- Zr₂TaMn₃ in P4/mmm: r²SCAN (remark: doubtful: the cells may be in different spin or electronic states, so their differences needn't come from the stated change) density of states within about 0.2 eV of the Fermi level 1.158 states/eV per atom
- Al3S4 in C2/m, on the lattice of Sc3S4: PBEsol density of states within about 0.2 eV of the Fermi level 0.216 states/eV per atom
- CoPdAu₂Sn₄ in C2/m, (100) in-plane biaxial strain of -0.8%: r²SCAN density of states within about 0.2 eV of the Fermi level 0.483 states/eV per atom, energy relative to the unstrained cell 1.531 meV/atom, mean in-plane stress, positive in tension -1.478 GPa
- MnNi5 in P-62m, -1.5% biaxial strain in the (0001) plane: PBEsol density of states within about 0.2 eV of the Fermi level 1.399 states/eV per atom, spin polarisation near the Fermi level -18.67 %, largest spin moment on one atom 2.798 μB, energy relative to the unstrained cell 6.062 meV/atom, mean in-plane stress, positive in tension -6.334 GPa